DFT results

tetragonal Mn$_3$Si$_4$ (space group I4/mmm)
functional: GAM
density of states within about 0.4 eV of the Fermi level: 0.545 states/eV per atom
spin polarisation near the Fermi level: -34.35 %
largest spin moment on one atom: 0.787 μB